With PBEsol, we obtain for HfZr2Ge (P42/n) a V/N of 20.1 Å^3/atom.

Calculations on KCa2La2Fe2TiSbO12 (P-1) with r2SCAN yield a bulk modulus K of 77 GPa.